## divanadium nitride in P-31m, Be<sub>i</sub>
optB86b-vdW on r²SCAN geometries results
remark: not checked against measurements
solution energy (against bulk Be): 2.53 eV